When NbVSe4 (P-6m2) is calculated with r²SCAN+rVV10, the on-site magnetic moment m_Nb is 0.51 μB and the on-site magnetic moment m_V is 1.09 μB.
When monoclinic BaAgZnF₆ (C2) is calculated with DFT-r2SCAN, the on-site magnetic moment m_Ag is 0.58 μB.